DFT results

At the r²SCAN level, an O atom (bonded to 3 In; 2.61 Å from the defect) at an O vacancy with one H 3.7 Å away (charge -1; as H on metal; the missing O was bonded to 1 In and 2 Ga; the metals nearest to the vacant site are In at 1.5 Å, In at 2.0 Å, In at 2.4 Å, In at 3.3 Å and Ga at 3.3 Å) in amorphous In-Ga-O with In:Ga = 1:1 (remark: such values missed their lab check; a learned potential made the glass; it may ionize in a larger cell; metals trap two of the electrons, and in HSE06 such forms are almost never as stable as charge +1) shows a quadrupole coupling C_Q of ¹⁷O of 5.20 MHz and a field-gradient asymmetry η of 0.13.

At the rev-vdW-DF2 level, the band of the antisymmetric C-H stretch of CH2 bonded to C and Ir (one mode per cell) at the reacting site before the step ZnEt* → Zn* + Et* (earlier: ZnEt2 dissociates at its bond to Et) on clean Ir(111) surface (1.0 nm² cell) (remark: such values missed their lab check in r2SCAN+rVV10) shows a harmonic wavenumber of 2979 cm-1.

At the transition-state theory on RPBE with PBEsol's prefactor level, a single Ta adatom on W(211) (remark: the same calculation in r2SCAN+rVV10 missed its lab check on barriers) shows a rate per path of hopping in the easiest direction (25 °C) of 5.3 s⁻¹, a rate per path of hopping in the easiest direction (100 °C) of 1100 s⁻¹, a rate per path of hopping in the easiest direction (250 °C) of 500000 s⁻¹ and a rate per path of hopping in the easiest direction (400 °C) of 1.5e+07 s⁻¹.

According to RPBE//rev-vdW-DF2, SiH2CH3 adsorbed on Si-terminated CoSi2(111) precovered with 3.4 (EtCp) per nm² (1.49 nm² cell) (remark: the same calculation in rev-vdW-DF2 missed its lab check on clean surfaces; the layer has a lower arrangement that the search missed) has a formation energy (against CH4(g), SiH4(g) and H2(g)) of 0.53 eV.

At the PBE0-D3(BJ)//ωB97X-D3(BJ) level, the gas-phase dissociation YCp2(SH) → YCp2 + SH (remark: not checked against measurements) shows a bond dissociation energy at 0 K of 4.22 eV.

According to DD-r2SCAN, the (V_O + V_Zr) complex in ordered Hf0.5Zr0.5O2 (Pc, #7) (on the O site with 2 Hf + 1 Zr neighbours at a mean 2.11 Å, net spin 0 μB at charge +2 and 1 μB at charge +1, in a metastable form at charge +2) (remark: a lower electronic state was found; the host also self-traps holes; such values missed their lab check) has a vertical photoionization energy (hole release from charge +2) of 5.53 eV.

At the DD-r2SCAN level, the point defect P_O in beta-gallium oxide (on the O site with 3 Ga neighbours at a mean 1.91 Å, net spin 1 μB at charge 0 and 0 μB at charge -1) (remark: one charge is never the lowest (negative U); the host also self-traps holes; such barriers missed their lab check, and real ones can be far lower) shows a Marcus capture barrier (hole capture at charge -1) of 1.20 eV.

At the r²SCAN level, a freestanding 0.33-nm-thick (101)-oriented thin film of diplatinum silicide (I4/mmm, #139) (3 atomic layers, both faces Pt-terminated and cut 0.82 Å above the next Si layer) shows a density of states at the Fermi level of 0.399 states/(eV atom).

According to PBE0-D3(BJ)//ωB97X-D3(BJ), the gas-phase ligand exchange MoH(O)2Cl + BH3 → MoH2(O)2 + BH2Cl (remark: not checked against measurements) has a reaction enthalpy at 298 K of 50.0 kJ/mol.

According to r²SCAN, the B-H interstitial pair in molybdenum (Im-3m, #229) (108-site supercell, 2.41 Å apart, sharing 2 host neighbours, B beside 6 Mo, H beside 4 Mo) has a change in the relaxation volume on pairing of -0.3 Å³, a largest displacement of a host atom of 0.42 Å, a Bader charge of B of -0.98 e, a shortest B-Mo distance of 1.99 Å, a Bader charge of H of -0.49 e and a shortest H-Mo distance of 1.84 Å.

According to HSE06 on r2SCAN geometries, a Zn atom (bonded to 6 O; 3.82 Å from the defect) at an O vacancy holding one H (charge +1; as H on metal; the missing O was bonded to 2 Ga and 2 Zn; nearest metals Ga at 1.8 Å, Ga at 2.1 Å, Zn at 2.4 Å, Zn at 2.4 Å and Zn at 3.5 Å) in amorphous Ga-Zn-O with Ga:Zn = 1:1 (remark: such values missed their lab check; a learned potential made the glass) has a quadrupole coupling C_Q of ⁶⁷Zn of 15.2 MHz.

According to r²SCAN, Pt at the coincidence interface of Cu(111) with Ti-terminated TiN(111) (one solute atom per 0.66 nm², matched at 4:3 surface cells, rotated by 30°, TiN strained by -2.4% and -2.4%) (remark: not checked against measurements; an idealized interface, with no sites tried inside the TiN) has a segregation energy from a substitutional site in bulk Cu (negative if bound) (most stable site) of -0.48 eV.

At the r2SCAN with a full core hole level, an O atom (neighbours Ga at 1.90 Å (which has 4 O), In at 2.10 Å (5 O), In at 2.21 Å (5 O)) in amorphous In-Ga-O with In:Ga = 2:1 (defect-free, quenched sample 3, 1 eV broadening, energy scale calibrated to ZnO's measured peak) (remark: such values missed their lab check; a learned potential made the glass) shows an onset of the O K-edge absorption (where the cross-section reaches 0.25 Mb) of 531.63 eV, a centroid of the O K-edge absorption (over 528 to 548 eV) of 538.38 eV, a peak energy of the O K-edge absorption (1st of 2 peaks) of 533.6 eV and a peak energy of the O K-edge absorption (2nd of 2 peaks) of 538.5 eV.

At the PBEsol level, 6-atom Mg cluster on the clean buckled-dimer Ge(100)-p(2×2) surface (unreacted with the surface) (remark: the same calculation in r2SCAN+rVV10 missed its lab check; an atom lies within the surface; may include a change of the surface itself; a larger cell may hold a lower, longer shape; rests on an intact structure that is metastable against reacting with the surface; the flat form isn't level) shows an energy of the heaped or upright form less the flat-lying form of 0.64 eV.

According to DD-RSH-CAM, the point defect Nb_Al in ordered In0.25Al0.75P (P-43m, #215) (an ordered alloy) (remark: less sure for a partly filled d or f shell; a charge may not be stable) has a transition level above valence band (+2/+1) of 0.30 eV and a transition level below conduction band (+2/+1) of 2.25 eV.

At the harmonic transition-state theory on rev-vdW-DF2 level, the reaction AlH3(N(CH3)3)* → AlH3* + N(CH3)3* on Al/Sc-terminated Al3Sc(111) precovered with 5.2 I per nm² (1.16 nm² cell) (remark: this method missed its lab check on clean surfaces' barriers; no saddle was found on the path; may be too fast, as any rise to the separated fragments isn't counted) shows a log10 of the reaction probability per collision from the gas (300 °C, if the layer doesn't block it) of -2.9.

According to r2SCAN+rVV10//rev-vdW-DF2, HCO adsorbed on the Ru(10-15) surface with 1.8 preadsorbed acetylacetonate ligands per nm² (1.69 nm² cell, acac: acetylacetonate) (remark: the same calculation in rev-vdW-DF2 missed its lab check on clean surfaces; the clean surface's cell may differ in width) has a change in adsorption energy from the clean surface (positive if weaker) of -0.06 eV.

According to DD-r2SCAN, the (Y_La + V_O) complex in hexagonal lanthanum oxide (P-3m1, #164) (in its lowest form at each charge) (remark: not checked against measurements) has a relaxation volume (charge 0) of 0.1 Å³, a slope of the formation energy with tensile biaxial strain in the (001) plane (charge 0) of 27 meV/%, a slope of the formation energy with tensile strain under uniaxial stress along [100] (charge 0, minimum over orientations) of 4 meV/% and a slope of the formation energy with tensile strain under uniaxial stress along [100] (charge 0, maximum over orientations) of 7 meV/%.

At the LAK on r2SCAN geometries level, a Ga atom (bonded to 4 O; 3.55 Å from the defect) at an O vacancy (charge 0; the missing O was bonded to 3 Ga; nearest metals Ga at 1.5 Å, In at 2.2 Å, Ga at 2.8 Å, Ga at 2.9 Å and Ga at 3.4 Å) in amorphous In-Ga-O with In:Ga = 1:2 (remark: such values missed their lab check; a learned potential made the glass; the sign means little, as η is near 1) shows a quadrupole coupling C_Q of ⁷¹Ga of -17.5 MHz.

At the PBEsol level, the point defect N_Se in 2H-tungsten diselenide (2H polytype, at the measured lattice, charge 0, C3v symmetry) shows a mean distance from N to 3 W neighbours (for the defect's N) of 2.003 Å.

According to PBEsol on r2SCAN geometries, vacancy-mediated iron diffusion in ditungsten carbide (P-31m, #162) (on W's site, paired with a vacancy of W) (remark: the same calculation in r2SCAN missed its lab check) has an activation energy of diffusion at a fixed vacancy concentration of 2.49 eV.

At the BEEF-vdW on rev-vdW-DF2 geometries level, an ordered monolayer of the thiol C11H24OS (R-SH → RS* + ½ H2, R = 11-hydroxyundecyl) on bare Au(111) surface (5.49 molecules per nm², 2 per cell) (remark: not checked against measurements; without the metal adatoms that real thiolates bind; without the herringbone reconstruction) shows a reaction energy per molecule (from the uncoated surface and the gas, negative if favourable) of -0.61 eV.

According to ωB97X-D3(BJ), the gas-phase protolysis Ni(CH2CHCH2)Cp + HN(CH3)2 → Ni(N(CH3)2)Cp + CH3CHCH2 has an activation entropy at 298 K and 1 bar (from separated reactants, singlet path) of -177.3 J/(mol K) and a zero-point contribution to the activation enthalpy (from separated reactants, singlet path) of -9.1 kJ/mol.

At the PBE0-D3(BJ)//ωB97X-D3(BJ) level, the reaction of AlH(CH3)2 with H2 to form AlH2(CH3) and CH4 in the gas phase shows a reaction enthalpy at 298 K of -13.6 kJ/mol.